Formula; System; Method; Remark; Result
the aqueous cleavage of the Al-N bond of Al(OH)F(H2O)-NHAl(OH)2(H2O) (a cluster model of AlN) by OH⁻; 3 further explicit waters, etchant at 1 mol/L, hydrolysis; ωB97M-V/SMD//B3LYP-D4; "this method missed its lab check; includes the metal's uptake of water; the metal may hold too few waters; forms with a further bridge, which can be much lower, were left out"; "ΔG of the reactant complex vs. separated reactants (25 °C) -59.4 kJ mol⁻¹; Gibbs energy of the activated complex for aluminum–nitrogen bond rupture minus that of the isolated reactants at 25 °C -13.0 kJ mol⁻¹; Gibbs free energy of the product complex relative to the separated reactants at 25 °C -99.7 kJ mol⁻¹"
HF2⁻-induced splitting of Sn(OH)F2-OSn(OH)3 (SnO2 model cluster) at its Sn–O bond under aqueous conditions; plus 3 explicit H2O, etchant conc. 1 M, route beginning with attachment of the incoming group to the metal; ωB97M-V/C-PCM//B3LYP-D4; "this method missed its lab check; includes the metal's uptake of water; the metal may hold too few waters; forms with a further bridge, which can be much lower, were left out"; "ΔG of the reactant complex vs. separated reactants (25 °C) -159.5 kJ mol⁻¹; ΔG‡(TS1) vs. separated reactants (Sn–F formation + H transfer, 25 °C) -128.4 kJ mol⁻¹; G(first intermediate) − G(separated reactants) at 25 °C (intermediate with the bond intact and a new non-water group on the metal) -197.8 kJ mol⁻¹; Gibbs energy of the second transition state relative to the separated reactants (Sn-F forms, Sn-O breaks and H transfer, 25 °C) -134.7 kJ/mol; G(INT2) − G(separated reactants) at 25 °C (bond intact, new non-aqua ligand on the metal) -217.7 kJ mol⁻¹; Gibbs energy of the third transition state relative to the separated reactants (Sn-O forms and Sn-O breaks, 25 °C) -139.7 kJ/mol"
F⁻-induced Si-Ge bond rupture with NH4⁺ present in the SiH(GeH3)(OH)-GeH3 cluster model of SiGe in aqueous media; associative reaction path, 1 M etchant as a preformed complex, 3 added explicit waters; ωB97M-V/C-PCM//B3LYP-D4; this method missed its lab check; "ΔG of the reactant complex vs. separated reactants (25 °C) 22.2 kJ mol⁻¹; Gibbs free energy of the first intermediate (adduct) relative to the separated reactants at 25 °C 28.8 kJ mol⁻¹; ΔG‡(TS2) with respect to the separated reactants for Si–Ge bond scission at 25 °C 43.8 kJ mol⁻¹; Gibbs free energy change at 25 °C from the separated reactants to the second intermediate, with the bond broken and a new group bonded to the central atom 26.8 kJ mol⁻¹; Gibbs energy ΔG of transition state 3 (hydrogen transfer step) with respect to infinitely separated reactants at 25 °C 27.3 kJ mol⁻¹; Gibbs free energy of the product complex relative to the separated reactants at 25 °C -54.3 kJ mol⁻¹"
the aqueous cleavage of the Zn-O bond of Zn(OH)(H2O)2-OGa(OH)2(H2O) (a cluster model of an oxide of In, Ga, Zn or Sn, such as IGZO or ITO) by oxalic acid; 3 further explicit waters, etchant at 1 mol/L, a path on which the metal first binds the new group; ωB97M-V/C-PCM//B3LYP-D4; "this method missed its lab check; includes the metal's uptake of water; the metal may hold too few waters; forms with a further bridge, which can be much lower, were left out"; "ΔG of the reactant complex vs. separated reactants (25 °C) -67.4 kJ mol⁻¹; G(first intermediate) − G(separated reactants) at 25 °C (intermediate with the bond intact and a new non-water group on the metal) -78.1 kJ mol⁻¹; free energy of the third transition state (Zn-O bond breaking) with respect to the isolated reactants at 25 °C -42.4 kJ mol⁻¹"
aq. HO2⁻ oxidation of SiH(SiH3)2-SiH3 (Si-Si bond, Si cluster model); 4 additional explicit water molecules, 1 M etchant, stepwise oxidation; ωB97M-V/C-PCM//B3LYP-D4; this method missed its lab check; "ΔG of the reactant complex vs. separated reactants (25 °C) 25.6 kJ mol⁻¹; first transition-state free energy referenced to the reactants at infinite separation (silicon–oxygen bond formation, 25 °C) 26.9 kJ mol⁻¹; ΔG (separated reactants → intermediate, bond uncleaved, T = 25 °C) 12.7 kJ mol⁻¹; free energy of the second transition state (Si–O bond forming, Si–Si and O–O bonds breaking, hydrogen transfer) with respect to the isolated reactants at 25 °C 44.4 kJ mol⁻¹; Gibbs free energy of the product complex relative to the separated reactants at 25 °C -486.7 kJ mol⁻¹"
aqueous cleavage of the Zn-O bond of Zn(OH)(H2O)2-OSn(OH)3 (a cluster model of an oxide of In, Ga, Zn or Sn, such as IGZO or ITO) by water; model with 3 extra explicit waters, bond hydrolysis in pure water; ωB97M-V/C-PCM//B3LYP-D4; "this method missed its lab check; includes the metal's uptake of water; the metal may hold too few waters; forms with a further bridge, which can be much lower, were left out"; "ΔG of the reactant complex vs. separated reactants (25 °C) -109.3 kJ mol⁻¹; Gibbs energy of the activated complex for zinc–oxygen bond rupture minus that of the isolated reactants at 25 °C -69.9 kJ mol⁻¹; Gibbs free energy of the product complex relative to the separated reactants at 25 °C -79.7 kJ mol⁻¹"
the aqueous cleavage of the Si-O bond of Si(CH3)F2-OSiH3 (a cluster model of a low-k organosilicate) by H3PO4; 3 further explicit waters, etchant at 1 mol/L, associative path; PBE0-D3(BJ)/SMD//B3LYP-D4; this method missed its lab check; "ΔG of the reactant complex vs. separated reactants (25 °C) 30.8 kJ mol⁻¹; first transition-state free energy referenced to the reactants at infinite separation (silicon–oxygen bond formation, 25 °C) 55.4 kJ mol⁻¹; Gibbs free energy of the first intermediate (adduct) relative to the separated reactants at 25 °C 48.8 kJ mol⁻¹; relative Gibbs energy of TS2 (hydrogen transfer, 25 °C, separated reactants as zero) 62.2 kJ mol⁻¹; Gibbs free energy of the second intermediate (adduct) relative to the separated reactants at 25 °C 61.7 kJ mol⁻¹; Gibbs free energy of the product complex relative to the separated reactants at 25 °C 30.5 kJ mol⁻¹"
aqueous cleavage of the Si-Ge bond of Si(OH)2-Ge on an edge of a ten-atom cage cut from silicon and capped with H, as on a (100) face, with Si elsewhere (a cluster model of SiGe) by OH⁻; associative pathway, 3 additional explicit waters, etchant concentration 1 mol/L; r2SCAN-D4/SMD//B3LYP-D4; this method missed its lab check; "ΔG of the reactant complex vs. separated reactants (25 °C) -30.6 kJ mol⁻¹; first transition-state free energy referenced to the reactants at infinite separation (silicon–oxygen bond formation, 25 °C) 30.2 kJ mol⁻¹; Gibbs free energy of the first intermediate (adduct) relative to the separated reactants at 25 °C -10.2 kJ mol⁻¹; Gibbs free energy change at 25 °C from the separated reactants to the second intermediate, with the bond broken and a new group bonded to the central atom -62.9 kJ mol⁻¹; Gibbs energy ΔG of transition state 3 (hydrogen transfer step) with respect to infinitely separated reactants at 25 °C -44.9 kJ mol⁻¹; Gibbs free energy of the product complex relative to the separated reactants at 25 °C -95.3 kJ mol⁻¹"
the aqueous cleavage of the Sc-N bond of ScCl2(H2O)-NHSc(OH)2(H2O) (a cluster model of ScN) by HF with H3O⁺; 3 further explicit waters, etchant at 1 mol/L, its parts already together, a path on which the metal first binds the new group; r2SCAN-D4/SMD//B3LYP-D4; "this method missed its lab check; includes the metal's uptake of water; the metal may hold too few waters; forms with a further bridge, which can be much lower, were left out"; "ΔG of the reactant complex vs. separated reactants (25 °C) -154.3 kJ mol⁻¹; first transition-state free energy referenced to the reactants at infinite separation (scandium–fluorine bond formation, 25 °C) -123.4 kJ mol⁻¹; relative free energy of the pre-cleavage intermediate carrying a new non-aqua ligand on the metal (25 °C, sum of isolated reactants set to zero) -182.9 kJ mol⁻¹; Gibbs free energy of the product complex relative to the separated reactants at 25 °C -257.2 kJ mol⁻¹"
cleavage of the Si-N bond in Si(OH)2F-NHSiH3 (Si3N4 cluster model) by aqueous HF in the presence of H3PO4; associative reaction path, 1 M etchant as a preformed complex, 3 added explicit waters; ωB97M-V/SMD//B3LYP-D4; this method missed its lab check; "ΔG of the reactant complex vs. separated reactants (25 °C) 12.9 kJ mol⁻¹; first transition-state free energy referenced to the reactants at infinite separation (silicon–oxygen bond formation, 25 °C) 50.7 kJ mol⁻¹; Gibbs free energy of the first intermediate (adduct) relative to the separated reactants at 25 °C 4.5 kJ mol⁻¹; Gibbs energy change from the separated reactants to transition state 2 (formation of the Si–F bond accompanied by hydrogen transfer) at 25 °C 48.1 kJ mol⁻¹; Gibbs free energy of the second intermediate (adduct) relative to the separated reactants at 25 °C -11.5 kJ mol⁻¹; free energy of the third transition state (Si-O bond breaking) with respect to the isolated reactants at 25 °C 6.5 kJ mol⁻¹"
the aqueous cleavage of the Si-O bond of Si(OH)3-OSn(OH)3 (a cluster model of a silicate of Sn) by water (helped by H3PO4); 3 further explicit waters, etchant at 1 mol/L, associative path; r2SCAN-D4/SMD//B3LYP-D4; "this method missed its lab check; includes the metal's uptake of water; the metal may hold too few waters; forms with a further bridge, which can be much lower, were left out"; "ΔG of the reactant complex vs. separated reactants (25 °C) -63.7 kJ mol⁻¹; Gibbs free energy of the first intermediate (adduct) relative to the separated reactants at 25 °C -7.3 kJ mol⁻¹"
acid hydrolysis of the Zr–O bond in the ZrO2 cluster model Zr(OH)3-OZr(OH)3 by aqueous H3O⁺; 1 extra explicit H2O, etchant concentration 1 mol/L, hydrolytic mechanism; LC-ωPBE-D3(BJ)/SMD//B3LYP-D4; "this method missed its lab check; a structure keeps a stray imaginary mode; includes the metal's uptake of water; the metal may hold too few waters; with so few waters the separated reactants lie too high, so the etchant seems too reactive; forms with a further bridge, which can be much lower, were left out"; ΔG of the reactant complex vs. separated reactants (25 °C) -73.2 kJ mol⁻¹